DFT results

r²SCAN+rVV10 gives TaFr$_2$OCl$_5$ in I4mm, no. 107 a m$_h$ (∥ ab) of 3.0 mₑ and a hole effective mass along the c axis of 4.5 mₑ.
r²SCAN+rVV10 predicts that C$_6$H$_{14}$Ge$_3$N$_2$O$_6$ in P2$_1$2$_1$2, no. 18 has a theoretical smallest valence-to-conduction band separation at the same k-point of 4.30 eV.
DFT-r2SCAN gives Sn$_4$Pt$_3$ in C2/m, no. 12 an interband contribution to ε$_2$ at 3 eV of 16 and an interband contribution to ε$_2$ at 5 eV of 8.9.
DFT-r2SCAN predicts that SrBiC$_2$O$_6$ in C2/c, no. 15 has a Sr 4d contribution to N(E$_F$) in states per eV per Sr atom of 0.001, a Bi 6s contribution to N(E$_F$) in states per eV per Bi atom of 0.010, a Bi 6p contribution to N(E$_F$) in states per eV per Bi atom of 0.18, a C 2p contribution to N(E$_F$) in states per eV per C atom of 0.002 and an O 2p contribution to N(E$_F$) in states per eV per O atom of 0.004.
DFT-r2SCAN predicts that MnZrSb$_2$ in C2/m, no. 12 has a Sb 5p electron count per atom (filled states) of 3.6 and an occupied Sb 5p band centre relative to E$_F$ of -2.88 eV.
r²SCAN+rVV10 predicts that La9Sb16Br3 in P63/m has a conduction-band effective mass parallel to the ab plane of 3.2 mₑ and an electron effective mass along c of 0.27 mₑ.
r²SCAN+rVV10 predicts that C$_{14}$H$_{10}$CdN$_6$Zn in Cccm, no. 66 has a density of states effective mass for electrons of 5.8 mₑ, an electron effective density of states (Nc) at 300 K of 3.5e+20 cm^-3, a splitting between the lowest and second-lowest conduction bands of 0.00 eV, a valence-band hole effective mass of 5.8 mₑ, a valence band DOS mass of 3.7 mₑ and a N$_v$ at 300 K of 1.8e+20 cm^-3.
DFT-r2SCAN gives fluorite AmO$_2$ an Am–O nearest-neighbor distance of 2.33 angstrom.